Computed values

Compound  System  Theory  Remark  Result
V_O defect in the interface region of GeO$_2$ on Ge(001)  4.9 Å deep in the a-GeO$_2$ layer measured from interface 2, bonded to 2 Ge  hybrid DFT (HSE06)  one site in one model  total spin magnetisation in charge state +2 0.00 μ_B; closest Ge–Ge distance across the vacancy at charge +2 5.19 Å
one O2 molecule on free-standing monolayer 1H-WS2 with two S vacancies, one in each face and as close as they can be  in the van der Waals well  rev-vdW-DF2 on r²SCAN+rVV10 geometries  the molecule can also react with the sheet  total magnetic moment 2 μ_B
oxygen vacancy (V_O) close to the interface between amorphous Al$_2$O$_3$ and amorphous In$_3$GaZn$_2$O$_8$  1.4 Å deep in the a-Al$_2$O$_3$ layer measured from interface 2, bonded to 3 Al  hybrid DFT (HSE06)  one site in one model  total spin magnetisation in charge state +2 0.00 μ_B; closest Al–Al distance across the vacancy at charge +2 4.40 Å
near-interface O vacancy in Al$_2$O$_3$/4H-SiC(0001)  amorphous Al$_2$O$_3$ on 4H-SiC(0001) (Si face), interface no. 1, 5.9 Å from the interface into the Al$_2$O$_3$, site with 3 Al nearest neighbours  hybrid DFT (HSE06)  one site in one model  total spin magnetisation in charge state +1 1 μ_B; closest Al–Al distance across the vacancy at charge +1 3.02 Å; max. Hirshfeld spin per atom (Al, q = +1) 0.37 μ_B
Cl on the Se sublattice in 2D Janus MoSSe (2H, free-standing monolayer)  -  hybrid DFT (HSE06)  such sites, shapes and spins missed their lab check  total spin magnetisation (q = -1) 2 μ_B; Cl–Mo bond length to the nearest neighbor (q = -1) 2.51 Å; Bader (QTAIM) charge of the Cl atom, q = -1 -0.62 e
H_i point defect near the interface of a-HfO$_2$ on a-InGaZn$_4$O$_7$  host a-InGaZn$_4$O$_7$, depth from interface 2: 1.6 Å, bonded neighbors: 1 O at q = +1, 1 Hf and 2 Zn at q = -1  hybrid DFT (HSE06)  one site in one model; its depth differs with its charge  total spin magnetisation in charge state -1 0.00 μ_B; shortest interatomic distance from the H atom to a bonded neighbour, Zn, charge state -1 1.751 Å; IAO charge on the hydrogen atom (q = -1) -0.48 e
near-interfacial V_O defect containing 2 added H atoms, a-Al$_2$O$_3$ on a-InGaZn$_4$O$_7$  0.2 Å from interface 2 on the amorphous InGaZn$_4$O$_7$ side  hybrid DFT (HSE06)  one site in one model; the passivant doesn't stay bonded at the defect  total spin magnetisation in charge state +4 0.00 μ_B
O vacancy near the interface of monoclinic-phase ZrO$_2$(001) on an amorphous SiO$_2$ layer  mixed Si/Zr coordination (1 Si, 1 Zr), 0.6 Å inside a-SiO$_2$ from interface 1  hybrid DFT (HSE06)  one site in one model  total spin magnetisation in charge state -1 1 μ_B; shortest distance between neighboring atoms across the vacancy, Si-Zr, charge state -1 2.73 Å; max. Hirshfeld spin per atom (Zr, q = -1) 0.71 μ_B
Si vacancy near the interface of pseudomorphic Si$_{0.75}$Ge$_{0.25}$ on Si(001)  2.0 Å deep on the Si side of interface 1, 4 Si bonds at the site  hybrid DFT (HSE06)  one site in one model  total spin magnetisation in charge state +2 0.00 μ_B; closest Si–Si distance across the vacancy at charge +2 3.75 Å
vacancy of P beside a vacancy of P across the layer in free-standing monolayer phosphorene  -  hybrid DFT (HSE06)  such sites, shapes and spins missed their lab check  total spin magnetisation (q = 0) 0.0 μ_B; total spin magnetisation (q = -1) 1 μ_B
near-interface V_O in a HfO$_2$/SiO$_2$/Si(001) heterostructure  lower Si(001) face, interface 4 with a-SiO$_2$, site 1.3 Å into the SiO$_2$, bonded to 2 Si  hybrid DFT (HSE06)  one site in one model  total spin magnetisation in charge state 0 0.00 μ_B; closest Si–Si distance across the vacancy at charge 0 2.56 Å
DB_Si (back-bonded to 1 Ge + 1 O + 1 Si) in the near-interface region of SiO$_2$/Si$_{0.5}$Ge$_{0.5}$(001) with Si$_{0.5}$Ge$_{0.5}$ strained in plane to Si  located in Si$_{0.5}$Ge$_{0.5}$, interface 2 at a distance of 0.7 Å  hybrid DFT (HSE06)  one site in one model  total spin magnetisation in charge state 0 1 μ_B; shortest interatomic distance from the Si atom to a bonded neighbour, O, charge state 0 1.634 Å; IAO charge on the silicon atom (q = 0) 0.57 e; max. Hirshfeld spin per atom (Si, q = 0) 0.53 μ_B
Si dangling bond (backed by two Ge and one O) with added CH3 near the interface of HfO2/SiO2 on Si0.75Ge0.25(001) strained to Si  0.4 Å deep in Si$_{0.75}$Ge$_{0.25}$ from interface 4, the bottom (001) face of Si$_{0.75}$Ge$_{0.25}$ in contact with SiO$_2$  hybrid DFT (HSE06)  one site in one model  total spin magnetisation in charge state 0 0.00 μ_B
dangling bond of C3≡Si• type near the SiO$_2$/4H-SiC(1$\bar{1}$00) interface  depth 0.3 Å in 4H-SiC, interface 1  hybrid DFT (HSE06)  one site in one model  total spin magnetisation in charge state +1 0.00 μ_B; shortest interatomic distance from the Si atom to a bonded neighbour, C, charge state +1 1.799 Å; IAO charge on the silicon atom (q = +1) 1.21 e
NO substituting for Te in freestanding monolayer 2H-MoTe$_2$  -  hybrid DFT (HSE06)  may be a broken-symmetry spin state; such sites, shapes and spins missed their lab check  total spin magnetisation (q = -1) 0.0 μ_B
N vacancy with added F near the interface of SiO2 on the polar faces of GaN  SiO$_2$/GaN interface 1, gallium-polar (0001) orientation of the GaN, 1.3 Å into the GaN  hybrid DFT (HSE06)  one site in one model; its depth differs with its charge  total spin magnetisation in charge state +2 0.00 μ_B; shortest interatomic distance from the F atom to a bonded neighbour, Ga, charge state +2 2.075 Å; IAO charge on the fluorine atom (q = +2) -0.46 e
O2 on Se's site in free-standing monolayer 2H-MoSe2  -  hybrid DFT (HSE06)  such sites, shapes and spins missed their lab check  total spin magnetisation (q = +1) 1 μ_B; total spin magnetisation (q = 0) 0.0 μ_B; total spin magnetisation (q = -1) 1 μ_B
Ag on In's site in free-standing monolayer InSe  -  hybrid DFT (HSE06)  such sites, shapes and spins missed their lab check  total spin magnetisation (q = -2) 0.0 μ_B; Ag–In bond length to the nearest neighbor (q = -2) 2.69 Å; Bader (QTAIM) charge of the Ag atom, q = -2 0.09 e
O vacancy with added H near the amorphous Al$_2$O$_3$/amorphous InGaZnO$_4$ interface  2.0 Å from interface 2 on the amorphous Al$_2$O$_3$ side  hybrid DFT (HSE06)  one site in one model; the passivant doesn't stay bonded at the defect  total spin magnetisation in charge state +3 0.00 μ_B; shortest interatomic distance from the H atom to a bonded neighbour, O, charge state +3 0.957 Å; IAO charge on the hydrogen atom (q = +3) 0.40 e
SiO$_2$/Si$_{0.75}$Ge$_{0.25}$(110) strained to Si  Si dangling bond (backed by three Si, a centre of the Pb family) with N in place of the Si near the interface, located in Si$_{0.75}$Ge$_{0.25}$, interface 2 at a distance of 0.8 Å  hybrid DFT (HSE06)  one site in one model  total spin magnetisation in charge state -2 0.00 μ_B; shortest interatomic distance from the N atom to a bonded neighbour, Si, charge state -2 1.642 Å; IAO charge on the nitrogen atom (q = -2) -1.12 e
interstitial H near the Al$_2$O$_3$/GaN(0001) interface  depth 5.1 Å in GaN from interface 2 (N-polar (000$\bar{1}$) GaN/Al$_2$O$_3$), q = +1: bonded to 1 N, q = -1: bonded to 3 Ga  hybrid DFT (HSE06)  one site in one model  total spin magnetisation in charge state +1 0.00 μ_B; shortest interatomic distance from the H atom to a bonded neighbour, N, charge state +1 1.005 Å; IAO charge on the hydrogen atom (q = +1) 0.24 e
free-standing 2H-MoS$_2$ monolayer with an adsorbed Li atom  -  hybrid DFT (HSE06)  such sites, shapes and spins missed their lab check  total spin magnetisation (q = +1) 0.0 μ_B; Li–S bond length to the nearest neighbor (q = +1) 2.41 Å; h_Li above the outer atomic plane (q = +1) 1.55 Å; Bader (QTAIM) charge of the Li atom, q = +1 0.91 e; total spin magnetisation (q = 0) 1 μ_B; Li–S bond length to the nearest neighbor (q = 0) 2.37 Å
N DB (two Si backbonds) + H near the Si$_3$N$_4$/Si(001) interface  4.1 Å from interface 2 on the amorphous Si$_3$N$_4$ side  hybrid DFT (HSE06)  one site in one model  total spin magnetisation in charge state 0 0.00 μ_B
Si vacancy near the Si$_4$O$_5$N$_2$/Si(001) interface  0.6 Å inside Si, measured from interface 2, 2 O + 2 Si bonded  hybrid DFT (HSE06)  one site in one model; the defect moves or rebonds away from this site  total spin magnetisation in charge state -1 1 μ_B; shortest distance between neighboring atoms across the vacancy, O-Si, charge state -1 1.64 Å; max. Hirshfeld spin per atom (Si, q = -1) 0.45 μ_B
O vacancy with added N near the amorphous SiO$_2$/amorphous InGaZnO$_4$ interface  2.2 Å from interface 1 on the amorphous InGaZnO$_4$ side  hybrid DFT (HSE06)  one site in one model  total spin magnetisation in charge state +1 0.00 μ_B; shortest interatomic distance from the N atom to a bonded neighbour, O, charge state +1 1.498 Å; IAO charge on the nitrogen atom (q = +1) -0.74 e
threefold-coordinated Ge with a dangling bond, bonded to two Ge and one Si, near the interface of SiO$_2$ on strain-relaxed Si$_{0.25}$Ge$_{0.75}$(001)  located in Si$_{0.25}$Ge$_{0.75}$, interface 2 at a distance of 0.5 Å  hybrid DFT (HSE06)  one site in one model  total spin magnetisation in charge state +1 0.00 μ_B; shortest interatomic distance from the Ge atom to a bonded neighbour, Si, charge state +1 2.347 Å; IAO charge on the germanium atom (q = +1) 0.22 e
Ru substitutional at the Se site of freestanding single-layer 2H-WSe$_2$  -  hybrid DFT (HSE06)  such sites, shapes and spins missed their lab check  total spin magnetisation (q = +1) 3 μ_B; Ru–W bond length to the nearest neighbor (q = +1) 2.62 Å; Bader (QTAIM) charge of the Ru atom, q = +1 0.10 e; total spin magnetisation (q = 0) 2 μ_B; Ru–W bond length to the nearest neighbor (q = 0) 2.64 Å; Bader (QTAIM) charge of the Ru atom, q = 0 -0.04 e
near-interfacial V_O defect containing 2 added F atoms, a-HfO$_2$ on a-InGa$_3$Zn$_2$O$_8$  2.5 Å from interface 1 on the amorphous InGa$_3$Zn$_2$O$_8$ side  hybrid DFT (HSE06)  one site in one model  total spin magnetisation in charge state 0 0.00 μ_B
O vacancy with added H near the amorphous HfO$_2$/amorphous In$_2$O$_3$ interface  1.3 Å from interface 1 on the amorphous In$_2$O$_3$ side  hybrid DFT (HSE06)  one site in one model; the passivant doesn't stay bonded at the defect; its depth differs with its charge  total spin magnetisation in charge state +3 0.00 μ_B; shortest interatomic distance from the H atom to a bonded neighbour, O, charge state +3 0.989 Å; IAO charge on the hydrogen atom (q = +3) 0.36 e
O$_2$_Se in free-standing monolayer 1T-HfSe$_2$  -  hybrid DFT (HSE06)  the same atoms are lower as another defect; such sites, shapes and spins missed their lab check  total spin magnetisation (q = +2) 0.0 μ_B; total spin magnetisation (q = 0) 0.0 μ_B; total spin magnetisation (q = -2) 0.0 μ_B
one Cl atom on free-standing monolayer h-BN with a divacancy  at the transition state for passing through  RPBE-D3(0) on r²SCAN+rVV10 geometries  bonds of the sheet break open  total magnetic moment 1 μ_B
titanium adatom on free-standing single-layer 1T-PtS$_2$  -  hybrid DFT (HSE06)  the same atoms are lower as another defect; such sites, shapes and spins missed their lab check  total spin magnetisation (q = +2) 2 μ_B; Ti–S bond length to the nearest neighbor (q = +2) 2.47 Å; h_Ti above the outer atomic plane (q = +2) 1.48 Å; Bader (QTAIM) charge of the Ti atom, q = +2 1.46 e; Ti–S bond length to the nearest neighbor (q = +1) 2.16 Å; Bader (QTAIM) charge of the Ti atom, q = +1 1.74 e